Calculated properties

ordered In0.5Ga0.5Se, 2D sheet / r2SCAN+D3(BJ) / ΔE_f: -0.59 eV/atom
Cs2SnGeCl2Br4 (Cm), 2 + 2 superlattice / MACE-MPA-0 (machine-learned potential) / ΔE_f: -1.40 eV/atom
MgCdTeSe (P4/mmm), 3 + 3 superlattice / r2SCAN / ΔE_f: -0.83 eV/atom
tetragonal Mn2V (I4/mmm) / RPA@r2SCAN / ΔE_f: -0.11 eV/atom
tetragonal PdPtSi (P4/mmm), superlattice, 2/2 stacking / r2SCAN / ΔE_f: -0.70 eV/atom
tetragonal AlCr5GaMo (P-4m2), superlattice, 2/2 stacking / r2SCAN / ΔE_f: 0.11 eV/atom
damiaoite (In2Pt) / HSE06 / ΔE_f: -0.63 eV/atom
monoclinic Co2FeGe2Mn (P21/c), superlattice, 2/2 stacking / PBEsol / ΔE_f: -0.19 eV/atom
monoclinic CoGe6NiPdPt3 (Pm) / PBEsol / ΔE_f: -0.35 eV/atom
rhombohedral FMoSe2 (R-3m) / r2SCAN (remark: doubtful: the cell's symmetry or starting geometry may have kept it from a lower structure) / ΔE_f: -0.57 eV/atom
monoclinic AgAuTi2 (P2/m), superlattice, 4/4 stacking / LDA (remark: doubtful: it includes the strain energy of another functional's geometry) / ΔE_f: -0.15 eV/atom
tetragonal CuMoTi2 (P4/mmm) / PBEsol / ΔE_f: -0.14 eV/atom
cubic Cr3Cu (Pm-3n) / optB86b-vdW (remark: doubtful: it includes the strain energy of another functional's geometry) / ΔE_f: 0.24 eV/atom
monoclinic BaCaIr4Sr2 (Pm), superlattice, 2/2 stacking / LDA (remark: doubtful: it includes the strain energy of another functional's geometry) / ΔE_f: -0.11 eV/atom
hexagonal InPdPtY (P63mc) / PBEsol / ΔE_f: -0.92 eV/atom
ZrIr2Cu (P4/mmm) / vdW-DF-cx (remark: doubtful: it includes the strain energy of another functional's geometry) / ΔE_f: -0.56 eV/atom
BaSr3In4As2P2 (Cm), 2 + 2 superlattice / PET-MAD-S 1.6 (machine-learned potential) / ΔE_f: -0.86 eV/atom
HfTaSi (Ima2) / r2SCAN+SOC (remark: doubtful: it includes the strain energy of another functional's geometry) / ΔE_f: -0.69 eV/atom
tetragonal Co3MoNb2Ti2 (P4mm), superlattice, 2/2 stacking / PET-OMat-S (machine-learned potential) / ΔE_f: -0.17 eV/atom
orthorhombic CoFeMn2 (Amm2), superlattice, 1/1 stacking / r2SCAN (remark: doubtful: a missing or small moment may come from starting with too little spin, or none) / ΔE_f: 0.52 eV/atom
ZrNbMo2Ge2 (Pmn21) / LDA (remark: doubtful: it includes the strain energy of another functional's geometry) / ΔE_f: -0.48 eV/atom
triclinic Al2GaInP2Sb2 (P1) / r2SCAN+D3(BJ) (remark: doubtful: it includes the strain energy of another functional's geometry) / ΔE_f: -0.37 eV/atom
trigonal Au2Bi2CaSr (P3m1), superlattice, 2/2 stacking / WC (remark: doubtful: it includes the strain energy of another functional's geometry) / ΔE_f: -0.71 eV/atom
monoclinic AsPTe4Y6 (P2/m), superlattice, 1/1 stacking / LDA (remark: doubtful: it includes the strain energy of another functional's geometry) / ΔE_f: -1.57 eV/atom